DFT results

## reaction Co(acac)3* → Co(acac)2* + acac* on Si-terminated CoSi2(111) precovered with 6.1 H per nm², 1.49 nm² cell, acac: acetylacetonate
optB88-vdW//rev-vdW-DF2 results
remark: the same calculation in rev-vdW-DF2 missed its lab check on clean surfaces' barriers; DFT didn't follow the whole path; the clean surface's value is doubtful
energy of the transition state less that on the clean surface, both relative to the gas: 0.38 eV

## the reaction Si3H8* → SiH3SiH2SiH2* + H* on Co/Si-terminated CoSi(100) precovered with 13.7 Si per nm², 1.17 nm² cell
RPBE//rev-vdW-DF2 results
reverse activation barrier from the separately adsorbed products: 2.11 eV
energy of the transition state relative to the gas-phase reactant: 1.17 eV

## bare GaN(10-10), surface N atom (bonded to 3 Ga, and to Zr of the adsorbate; 0.1 Å below the adsorbate-free surface's top heavy atom; one of 2 alike) beside intact adsorbed ZrCl4, coverage 1.01 per nm²
r2SCAN ΔSCF on r2SCAN+rVV10 geometries results
remark: its lab check passed, but had no case like this
core-level N 1s binding energy (from the vacuum level of the adsorbate-free surface, calibrated to one measured line): 401.79 eV
core-level N 1s binding-energy shift (relative to the substrate's own line): 0.00 eV
initial-state part of the N 1s shift (relative to the substrate's own line): 0.00 eV
final-state (screening) part of the N 1s shift (relative to the substrate's own line): 0.00 eV

## twofold-coordinated N with a dangling bond (bonded to two Si) near the Si3N4/Si(001) interface, 1.6 Å into the amorphous Si3N4 from interface 1, total charge 0, reaction: N-H → bare N + H in a nearby bond
RPBE results
remark: one path at one site in one model; the bonds that change differ from those named; the products have a lower arrangement; not checked against measurements
reverse barrier: 0.51 eV
reaction energy (final less initial state): 1.64 eV

## F-terminated amorphous SiO2 (4.1 F nm⁻²), C atom (bonded to 3 H and C; one of 3 alike) of intact adsorbed (3-aminopropyl)triethoxysilane, coverage = 0.69/nm2
HSE06 ΔSCF on r2SCAN+rVV10 geometries results
remark: not checked against measurements; one small patch, and a learned potential made the glass; the surface is metastable, as it has a lower form
core-level C 1s binding-energy shift (relative to C bonded to 3 H and C in gaseous APTES): 0.64 eV

## diffusion of the pair of substitutional As and a vacancy on Si sites along the Σ5 (001) twist grain boundary in diamond-cubic Si, in the 0 charge state
DFT (PBEsol) results
remark: not checked against measurements
migration barrier (along [-130]): 1.96 eV

## monoclinic hafnium(IV) oxide, Cu–Y defect pair (Cu(i)–Y(Hf)), charge -1, spin 1/2, about C1 symmetry, nucleus: Cu with 3 O at 1.94 to 2.19 Å and 4 Hf at 2.57 to 2.75 Å, part of the defect and with the most spin
PBEsol on HSE06 geometries results
remark: this charge is never the stable one
net spin on the atom (in its Voronoi cell): 0.256 electrons

## the reaction H2O* → OH* + H* on Rh(111) precovered with 1.9 (MeCp) per nm², 1.57 nm² cell
rev-vdW-DF2 results
remark: this method missed its lab check on clean surfaces' barriers; it binds differently on the clean surface; the clean surface's cell may differ in width
energy of the transition state less that on the clean surface, both relative to the gas: -0.08 eV

## bare GaP(001)(2×4) mixed-dimer surface, neutral As atom on P's site, periodic surface cell, 2.36 nm²
r2SCAN+rVV10 results
Bader charge of the As atom (in the top atomic layer): -0.61 e
Bader charge of the As atom (in the third atomic layer): -0.80 e
Bader charge of the As atom (in the fifth atomic layer): -0.77 e
Bader charge of the As atom (in the seventh atomic layer): -0.79 e

## clean (0001)-oriented α-Al2O3 surface, surface Al atom (bonded to 5 O; 0.7 Å below the adsorbate-free surface's top heavy atom) beside reacted SiCl2 (split into Si (on O) and 2 × Cl (on Al)), coverage = 0.73/nm2
r2SCAN ΔSCF on r2SCAN+rVV10 geometries results
remark: its lab check passed, but had no case like this; other products may be lower
core-level Al 2p3/2 binding-energy shift (relative to the substrate's own line): 0.07 eV
initial-state part of the Al 2p3/2 shift (relative to the substrate's own line): -0.11 eV
final-state (screening) part of the Al 2p3/2 shift (relative to the substrate's own line): 0.18 eV

## NbBr5* dissociation to NbBr4* + Br* over Si-precovered, Si-terminated NbSi2(10-12) (13.7 adatoms/nm²), cell cross-section 1.53 nm^2
harmonic transition-state theory on r2SCAN+rVV10//rev-vdW-DF2 results
remark: the same calculation in rev-vdW-DF2 missed its lab check on clean surfaces' barriers; the layer has a lower arrangement that the search missed; the barrier may be too high, as the path starts above the reactants' lowest state; the surface itself rearranges; may be too fast, as any rise to the separated fragments isn't counted
log10 of the reaction probability per collision from the gas (300 °C): 0.0

## amorphous phase of In-Ga-Zn-O with 5:1:6 cation stoichiometry, O atom (of a hydroxyl; neighbours Zn at 1.98 Å (which has 4 O), Zn at 2.00 Å (4 O), In at 2.20 Å (5 O); H at 1.007 Å; 1.01 Å from the defect) at interstitial H (charge +1; as a hydroxyl; nearest metals Zn at 2.4 Å, Zn at 2.4 Å, In at 2.6 Å, Ga at 2.7 Å and In at 2.9 Å)
DFT (r2SCAN) results
remark: such values missed their lab check; a learned potential made the glass
quadrupole coupling C_Q of ¹⁷O: -3.37 MHz
field-gradient asymmetry η: 0.69

## bixbyite diindium trioxide (Ia-3), Ti–N defect pair (TiIn–NO), charge +3, spin 1/2, on the In site with 6 O at a mean 2.19 Å, about C1 symmetry, nucleus: O with 4 In at 2.11 to 2.27 Å, 3.41 Å from the atom with the most spin
r2SCAN on HSE06 geometries results
remark: in a test radical the isotropic part was over 25% off the all-electron value
isotropic ¹⁷O hyperfine coupling a: -3.32 MHz
axial ¹⁷O hyperfine coupling b (A∥ = a + 2b): -2.83 MHz

## oxidative attack of H2O2 on the Si–Si bond of SiH2(SiH3)–SiH3 (a cluster representing silicon) in water, stepwise oxidation mechanism, 6 additional explicit waters, etchant concentration 1 mol/L
ωB97M-V/SMD//B3LYP-D4 results
remark: this method missed its lab check
Gibbs energy of the reactant complex relative to the separated reactants (25 °C): 29.2 kJ/mol
Gibbs energy of the first transition state relative to the separated reactants (Si-O forms, 25 °C): 94.1 kJ/mol
Gibbs energy of the intermediate relative to the separated reactants (with the bond whole, 25 °C): 92.1 kJ/mol
Gibbs energy of the second transition state relative to the separated reactants (Si-O forms, Si-Si breaks, O-O breaks and H transfer, 25 °C): 123.3 kJ/mol
Gibbs energy of the product complex relative to the separated reactants (25 °C): -463.5 kJ/mol

## amorphous-phase Al3O3N, one Kr atom, closest guest–host pair Kr···Al at 2.44 Å, in one cell's bottleneck centred 2 Å from the nearest atom of the glass without the guest
r2SCAN on r2SCAN+rVV10 geometries results
remark: not checked against measurements; a learned potential made the glass; bonds of the glass change; what the saddle joins is unconfirmed; the top is approximate, as no saddle converged
barrier to permeation (highest point of the easiest path through the glass, relative to the free gas): 6.39 eV
barrier to diffusion (highest point of the easiest path through the glass, relative to the lowest site): 3.79 eV

## second intermediate in the aqueous cleavage of the Si-N bond of Si(SiH3)2(NH2)-NHSiH3 (a cluster model of silicon-rich nitride) by H3PO4, 3 further explicit waters, etchant at 1 mol/L, associative path; at this point: adduct
ωB97M-V/SMD//B3LYP-D4 results
Si-N Wiberg bond order (bond to the leaving group): 0.40
intrinsic atomic orbital charge on the central Si: 0.91 e
intrinsic atomic orbital charge on the leaving N: -0.94 e
Si-O Wiberg bond order (new bond): 0.67